Zr2InS3 (P-3m1, #164) by GGA-PBE -> energy of formation -1.26 eV/atom